Calculated properties

Q: What does r2SCAN give for the (0001) facet of Cl3Pu in P63/m (4.2 Å thick layer)?
A: The net magnetic moment μ is 1.2 μB per atom.